Calculated properties

1. yttrium niobium oxide Y3NbO7 (C2221, No. 20): r2SCAN (remark: signs depend on the cell's orientation) ionic contribution to the Pockels coefficient r63 -1.15 pm/V, ionic contribution to the Pockels coefficient r41 0.79 pm/V, ionic contribution to the Pockels coefficient r52 -0.02 pm/V
2. strontium yttrium aluminum oxide SrYAl3O7 (Cmm2, No. 35): r2SCAN (remark: signs depend on the cell's orientation) ionic contribution to the Pockels coefficient r33 0.57 pm/V, ionic contribution to the Pockels coefficient r13 0.36 pm/V, ionic contribution to the Pockels coefficient r51 0.12 pm/V, ionic contribution to the Pockels coefficient r23 0.32 pm/V, ionic contribution to the Pockels coefficient r42 -0.04 pm/V
3. indium aluminum antimonide InAl4Sb5 (Imm2, No. 44): r2SCAN and r2SCAN+rVV10 (remark: signs depend on the cell's orientation) ionic contribution to the Pockels coefficient r42 0.59 pm/V, ionic contribution to the Pockels coefficient r23 0.62 pm/V, ionic contribution to the Pockels coefficient r51 -0.52 pm/V, ionic contribution to the Pockels coefficient r13 -0.67 pm/V, ionic contribution to the Pockels coefficient r33 -0.02 pm/V
4. ZnTiSb2O6 (P1, No. 1): r2SCAN (remark: signs depend on the cell's orientation) ionic contribution to the Pockels coefficient r11 10.8 pm/V, ionic contribution to the Pockels coefficient r51 11.1 pm/V, ionic contribution to the Pockels coefficient r21 -10.9 pm/V, ionic contribution to the Pockels coefficient r22 -7.28 pm/V, ionic contribution to the Pockels coefficient r61 -5.11 pm/V, ionic contribution to the Pockels coefficient r13 3.62 pm/V
5. Bi2SiO5 (Cmc21, No. 36): r2SCAN (remark: signs depend on the cell's orientation) ionic contribution to the Pockels coefficient r23 8.08 pm/V, ionic contribution to the Pockels coefficient r33 7.38 pm/V, ionic contribution to the Pockels coefficient r42 6.42 pm/V, ionic contribution to the Pockels coefficient r13 2.09 pm/V, ionic contribution to the Pockels coefficient r51 0.33 pm/V
6. yttrium titanium molybdenum oxide Y2TiMoO8 (I-4, No. 82): r2SCAN (remark: signs depend on the cell's orientation) ionic contribution to the Pockels coefficient r41 -2.75 pm/V, ionic contribution to the Pockels coefficient r63 -1.59 pm/V, ionic contribution to the Pockels coefficient r13 -1.20 pm/V, ionic contribution to the Pockels coefficient r51 -0.61 pm/V
7. ZnInAlTeSe3 (P1, No. 1): r2SCAN and r2SCAN+rVV10 (remark: signs depend on the cell's orientation) ionic contribution to the Pockels coefficient r63 -1.12 pm/V, ionic contribution to the Pockels coefficient r41 -0.16 pm/V, ionic contribution to the Pockels coefficient r52 -0.21 pm/V, ionic contribution to the Pockels coefficient r23 -0.46 pm/V, ionic contribution to the Pockels coefficient r11 -0.40 pm/V, ionic contribution to the Pockels coefficient r53 -0.23 pm/V
8. BaSrBiSbO6 (R3): r2SCAN (remark: signs depend on the cell's orientation) ionic contribution to the Pockels coefficient r33 -2.74 pm/V, ionic contribution to the Pockels coefficient r41 -1.60 pm/V, ionic contribution to the Pockels coefficient r22 -1.38 pm/V, ionic contribution to the Pockels coefficient r51 1.22 pm/V, ionic contribution to the Pockels coefficient r11 0.81 pm/V, ionic contribution to the Pockels coefficient r13 -0.44 pm/V
9. Ba3GeO5 (P-43m, No. 215): r2SCAN (remark: signs depend on the cell's orientation) ionic contribution to the Pockels coefficient r41 -3.49 pm/V
10. cadmium zinc telluride Cd2ZnTe3 (Cc, No. 9): r2SCAN and r2SCAN+rVV10 (remark: signs depend on the cell's orientation) ionic contribution to the Pockels coefficient r33 -0.61 pm/V, ionic contribution to the Pockels coefficient r11 0.41 pm/V, ionic contribution to the Pockels coefficient r21 -0.43 pm/V, ionic contribution to the Pockels coefficient r62 -0.40 pm/V, ionic contribution to the Pockels coefficient r23 0.32 pm/V, ionic contribution to the Pockels coefficient r42 0.27 pm/V
11. Zn2InPN4 (Pmn21): r2SCAN (remark: signs depend on the cell's orientation) ionic contribution to the Pockels coefficient r33 0.34 pm/V, ionic contribution to the Pockels coefficient r51 -0.05 pm/V, ionic contribution to the Pockels coefficient r23 -0.44 pm/V, ionic contribution to the Pockels coefficient r13 -0.42 pm/V, ionic contribution to the Pockels coefficient r42 -0.11 pm/V
12. SrB12H12 (P31c, No. 159): r2SCAN (remark: signs depend on the cell's orientation) ionic contribution to the Pockels coefficient r33 -1.68 pm/V, ionic contribution to the Pockels coefficient r51 1.15 pm/V, ionic contribution to the Pockels coefficient r13 0.96 pm/V, ionic contribution to the Pockels coefficient r11 0.03 pm/V
13. Ba2MgAsP (Cmc21, No. 36): r2SCAN and r2SCAN+rVV10 (remark: signs depend on the cell's orientation) ionic contribution to the Pockels coefficient r33 -2.75 pm/V, ionic contribution to the Pockels coefficient r23 1.53 pm/V, ionic contribution to the Pockels coefficient r42 1.55 pm/V, ionic contribution to the Pockels coefficient r13 0.80 pm/V, ionic contribution to the Pockels coefficient r51 0.45 pm/V
14. LiSiBO4 (I-4, No. 82): r2SCAN (remark: signs depend on the cell's orientation) ionic contribution to the Pockels coefficient r63 -0.60 pm/V, ionic contribution to the Pockels coefficient r13 -0.26 pm/V, ionic contribution to the Pockels coefficient r51 -0.22 pm/V, ionic contribution to the Pockels coefficient r41 -0.26 pm/V
15. Ca2NbO3N (Cmc21, No. 36): r2SCAN (remark: signs depend on the cell's orientation) ionic contribution to the Pockels coefficient r33 11.9 pm/V, ionic contribution to the Pockels coefficient r13 2.98 pm/V, ionic contribution to the Pockels coefficient r23 2.62 pm/V, ionic contribution to the Pockels coefficient r51 1.26 pm/V, ionic contribution to the Pockels coefficient r42 1.29 pm/V
16. Li2Si2O5 (Ccc2, No. 37): r2SCAN (remark: signs depend on the cell's orientation) ionic contribution to the Pockels coefficient r33 -0.69 pm/V, ionic contribution to the Pockels coefficient r13 0.32 pm/V, ionic contribution to the Pockels coefficient r51 0.29 pm/V, ionic contribution to the Pockels coefficient r42 0.15 pm/V, ionic contribution to the Pockels coefficient r23 0.14 pm/V